DFT results

Al on Ga's site with added F near the interface of amorphous Al2O3 on amorphous InGaZnO4, 2.2 Å into the amorphous InGaZnO4 from interface 1 | HSE06 (remark: one site in one model; includes a wider rearrangement of the stack; not checked against measurements) | binding energy of F relative to interstitial F at 6.3 Å into the amorphous InGaZnO₄, positive for bound, EF at the a-InGaZnO₄ VBM: -0.32 eV